Computed values

SmI3·9H2O (space group Pmmn, no. 59); derived from HSE06+D3, and from the Bethe-Salpeter equation (on r2SCAN's bands, from G0W0's gap), with any spin-orbit correction; photon energy of the first bright exciton, with its try's spin-orbit shift 5.97 eV
Mg4Ta6O19 (space group I23, no. 197); derived from HSE06, and from the Bethe-Salpeter equation (on r2SCAN's bands, from G0W0's gap), with any spin-orbit correction; photon energy of the first bright exciton, with its try's spin-orbit shift 4.37 eV
SmMg2H7 (space group P41212, no. 92); derived from HSE06+D3, and from the Bethe-Salpeter equation (on r2SCAN's bands, from G0W0's gap), with any spin-orbit correction; photon energy of the first bright exciton, with its try's spin-orbit shift 4.10 eV
PrGaO3 (space group Pnma, no. 62); derived from HSE06, and from the Bethe-Salpeter equation (on r2SCAN's bands, from G0W0's gap), with any spin-orbit correction; photon energy of the first bright exciton, with its try's spin-orbit shift 5.95 eV
Sm(OH)2Cl (space group Pnma, no. 62); derived from HSE06+D3, and from the Bethe-Salpeter equation (on r2SCAN's bands, from G0W0's gap), with any spin-orbit correction; photon energy of the first bright exciton, with its try's spin-orbit shift 7.40 eV
Sr2Si5N8 (space group Pmn21); derived from HSE06, and from the Bethe-Salpeter equation (on r2SCAN's bands, from G0W0's gap), with any spin-orbit correction; photon energy of the first bright exciton, with its try's spin-orbit shift 5.08 eV
SrSiF6 (space group R-3m, no. 166); derived from HSE06, and from the Bethe-Salpeter equation (on r2SCAN's bands, from G0W0's gap), with any spin-orbit correction; photon energy of the first bright exciton, with its try's spin-orbit shift 12.13 eV
Li2(OH)I (space group Pnma, no. 62); derived from HSE06, and from the Bethe-Salpeter equation (on r2SCAN's bands, from G0W0's gap), with any spin-orbit correction; photon energy of the first bright exciton, with its try's spin-orbit shift 5.92 eV
melilite-type Sr2MgGe2O7; derived from HSE06, and from the Bethe-Salpeter equation (on r2SCAN's bands, from G0W0's gap), with any spin-orbit correction; photon energy of the first bright exciton, with its try's spin-orbit shift 5.96 eV
Sc2In4O9 (space group P-3c1); derived from HSE06, and from the Bethe-Salpeter equation (on r2SCAN's bands, from G0W0's gap), with any spin-orbit correction; photon energy of the first bright exciton, with its try's spin-orbit shift 4.43 eV